{"compound": "Sr3Fe2CmO8", "space_group": "Amm2", "method": "r2SCAN+U", "shortest Fe–O bond length [Å]": 1.87, "d_NN(Cm–O) [Å]": 2.26, "shortest Sr–O bond length [Å]": 2.41}
{"compound": "C6H5IN2O2", "space_group": "P-1, triclinic", "method": "r2SCAN+rVV10", "shortest H–N bond length [Å]": 1.01, "shortest C–H bond length [Å]": 1.08, "shortest O–N bond length [Å]": 1.24, "shortest C–N bond length [Å]": 1.34, "shortest C–C distance [Å]": 1.37, "shortest C–I bond length [Å]": 2.10}
{"compound": "SrNbP2O8", "space_group": "C2/m, monoclinic", "method": "DFT (r2SCAN)", "shortest P–O bond length [Å]": 1.50, "shortest Nb–O bond length [Å]": 1.95, "shortest Sr–O bond length [Å]": 2.59}
{"compound": "NiTbBC", "space_group": "P4/nmm, tetragonal", "method": "DFT (r2SCAN)", "shortest B–C bond length [Å]": 1.49, "shortest Ni–B bond length [Å]": 2.09, "shortest Tb–C bond length [Å]": 2.45}